{"formula": "CH₃CHCH₂ on CH₃C/Rh(111) at a precoverage of 4.0 CH₃C/nm²", "case": "supercell area of 1.01 nm²", "xc": "r2SCAN+rVV10//rev-vdW-DF2", "remark": "the same calculation in rev-vdW-DF2 missed its lab check on clean surfaces; the slab's lower magnetic state isn't used", "adsorption energy E_ads (negative = bound) [eV]": -1.32, "change in adsorption energy relative to the clean surface (positive = weaker binding) [eV]": 0.23}
{"formula": "BuNH2 adsorbed on α-cristobalite SiO2(101) with 4.9 single silanols per nm²", "case": "not dissociated, surface concentration 0.61E14 cm-2", "xc": "RPBE-D3//r2SCAN+rVV10", "remark": "the same calculation in r2SCAN+rVV10 missed its lab check", "adsorption energy (negative if bound) [eV]": -0.99}
{"formula": "C₂H₂ on a suspended single layer of MoS₂", "case": "not dissociated, surface concentration 0.72E14 cm-2", "xc": "RPBE-D3//r2SCAN+rVV10", "remark": "not checked against measurements", "adsorption energy (negative if bound) [eV]": -0.18}
{"formula": "TiF₄ on 1 ML fcc-site H preadsorbed on Ru(0001)", "case": "not dissociated, surface concentration 0.99E14 cm-2", "xc": "vdW-DF2", "remark": "not checked against measurements", "adsorption energy (negative if bound) [eV]": -0.25}
{"formula": "atomic H adsorbed on bare anatase TiO2(001)", "case": "coverage 0.78 per nm²", "xc": "r2SCAN+rVV10", "remark": "not checked against measurements; a self-trapped state could be lower; the gap nearly closes, so it's sensitive to the cell and method; the real surface's reconstruction is left out", "adsorption energy (negative if bound) [eV]": -2.88, "Ead referenced to 0.5 H₂ [eV]": -0.55}
{"formula": "Pt(MeCp)Me3 adsorbed on bare RuAl(110)", "case": "coverage 1.00 per nm², intact", "xc": "r2SCAN+rVV10", "remark": "this method missed its lab check; partly dissociated, with a bond stretched by over 18%; at best metastable, as a reacted form is lower in r2SCAN+rVV10", "adsorption energy (negative if bound) [eV]": -2.53}
{"formula": "atomic F adsorbed on Mo(110), with half a layer of O in threefold hollows (2×1)", "case": "adsorbate loading of 0.89 per nm²", "xc": "RPA@PBEsol//r2SCAN+rVV10", "remark": "not checked against measurements", "adsorption energy (negative if bound) [eV]": -4.13}
{"formula": "benzotriazole adsorbed on bare TiN(100)", "case": "not dissociated, surface concentration 0.86E14 cm-2", "xc": "r2SCAN+rVV10", "remark": "this method missed its lab check; the program warned about an electronic state", "adsorption energy (negative if bound) [eV]": -1.62}
{"formula": "atomic N adsorbed on bare hexagonal La2O3(0001)", "case": "adsorbate loading of 0.83 per nm²", "xc": "HSE06-D3//r2SCAN+rVV10", "remark": "not checked against measurements; a bond of the surface opens", "adsorption energy (negative if bound) [eV]": -2.08, "Ead referenced to 0.5 N₂ [eV]": 2.83}
{"formula": "MoO₂Cl₂ adsorbate on a clean InP(110) substrate", "case": "not dissociated, surface concentration 0.68E14 cm-2", "xc": "RPBE-D3//r2SCAN+rVV10", "remark": "the same calculation in r2SCAN+rVV10 missed its lab check", "adsorption energy (negative if bound) [eV]": -1.37}
{"formula": "SiCl₄ on pristine cubic (bixbyite) Y₂O₃(111)", "case": "not dissociated, surface concentration 0.52E14 cm-2", "xc": "RPA@PBEsol//r2SCAN+rVV10", "remark": "not checked against measurements; at best metastable, as a reacted form is lower in r2SCAN+rVV10", "adsorption energy (negative if bound) [eV]": -0.59}
{"formula": "SiF4 adsorbed on Si-terminated tetragonal WSi2(112)", "xc": "RPBE//rev-vdW-DF2", "remark": "the same calculation in rev-vdW-DF2 missed its lab check", "adsorption energy E_ads (negative = bound) [eV]": 0.08, "formation energy relative to HF(g), SiH₄(g) and H₂(g) [eV]": -4.55}
{"formula": "1,3-dimethylimidazol-2-ylidene adsorbed on bare Cu2O(111)", "case": "not dissociated, surface concentration 0.81E14 cm-2", "xc": "RPBE-D3//r2SCAN+rVV10", "remark": "at best metastable, as a reacted form is lower in r2SCAN+rVV10", "adsorption energy (negative if bound) [eV]": -2.73}
{"formula": "Hf(OMe)4 adsorbed on diamond(100)-(2×1), with one H on each dimer atom", "case": "coverage 0.99 per nm², intact", "xc": "r2SCAN+rVV10", "remark": "not checked against measurements; counts from the monomer, though the vapour can be largely dimers", "adsorption energy (negative if bound) [eV]": -0.57}
{"formula": "O₃ precursor or reactant on a fluorinated monoclinic ZrO₂(1̄11) surface with 18.0 fluorine atoms per nm²", "case": "not dissociated, surface concentration 0.75E14 cm-2", "xc": "r2SCAN+rVV10", "remark": "not checked against measurements; the surface is metastable, as it has a lower form", "adsorption energy (negative if bound) [eV]": -0.52}
{"formula": "SiH₃(NiPr₂) adsorbate on a clean AlN(101̄0) substrate", "case": "not dissociated, surface concentration 1.08E14 cm-2", "xc": "r2SCAN+rVV10", "remark": "not checked against measurements; at best metastable, as a reacted form is lower in r2SCAN+rVV10", "adsorption energy (negative if bound) [eV]": -1.64}
{"formula": "AlFI₂(ads) on CoAl(110) with Al/Co termination", "xc": "optB88-vdW//rev-vdW-DF2", "remark": "the same calculation in rev-vdW-DF2 missed its lab check; an adsorbate has partly split; some starts fell apart, so it may be short-lived", "adsorption energy E_ads (negative = bound) [eV]": -3.31, "E_f (vs. Al(s), HF(g), HI(g), H₂(g)) [eV]": -6.62}
{"formula": "atomic Br adsorbed on bare NiSi(010), in the setting Pnma, whose b is the shortest axis", "case": "adsorbate loading of 0.89 per nm²", "xc": "rev-vdW-DF2", "remark": "not checked against measurements; may include a relaxation of the slab itself; the thin slab distorts; the surface is metastable, as it has a lower form", "adsorption energy (negative if bound) [eV]": -3.23, "Ead referenced to 0.5 Br₂ [eV]": -1.99}
{"formula": "SiH₂Cl₂ adsorbate on a C54-type TiSi₂(111) slab with Si termination and 3.7 preadsorbed N(CH₃)₂ per nm²", "case": "supercell area of 1.36 nm²", "xc": "optB88-vdW//rev-vdW-DF2", "remark": "the same calculation in rev-vdW-DF2 missed its lab check on clean surfaces; an adsorbed state may be short-lived; it may split as it lands", "adsorption energy E_ads (negative = bound) [eV]": -0.47}
{"formula": "SiH₄ adsorbate on a clean In₀.₅Ga₀.₅As(110) substrate", "case": "not dissociated, surface concentration 0.69E14 cm-2", "xc": "rev-vdW-DF2//r2SCAN+rVV10", "remark": "the same calculation in r2SCAN+rVV10 missed its lab check; the alloy is an ordered stand-in", "adsorption energy (negative if bound) [eV]": -0.28}
{"formula": "Co(acac)3 adsorbed on Co/Si-terminated CoSi(100)", "case": "acac: acetylacetonate", "xc": "rev-vdW-DF2", "remark": "this method missed its lab check", "adsorption energy E_ads (negative = bound) [eV]": -2.16, "E_f (vs. Co(s), CH₄(g), H₂O(g), H₂(g)) [eV]": 13.80}
{"formula": "Ti(OiPr)4 adsorbed on 4H-SiC(0001), with one OH on each top Si atom", "case": "not dissociated, surface concentration 0.56E14 cm-2", "xc": "ωB97M-V//r2SCAN+rVV10", "remark": "not checked against measurements; an idealized termination", "adsorption energy (negative if bound) [eV]": -1.25}
{"formula": "tricarbonyl(2,3-dimethylbutadiene)ruthenium adsorbed on Si(100)-(2×1), with one OH and one H on each dimer, and every OH on the same side of the row", "case": "not dissociated, surface concentration 0.85E14 cm-2", "xc": "ωB97M-V//r2SCAN+rVV10", "remark": "not checked against measurements", "adsorption energy (negative if bound) [eV]": -0.73}
{"formula": "NH on a (2×2)-O overlayer at fcc hollows on Ir(111), θ_O = 1/4 ML", "case": "not dissociated, surface concentration 0.98E14 cm-2", "xc": "RPBE", "remark": "not checked against measurements", "adsorption energy (negative if bound) [eV]": -3.71}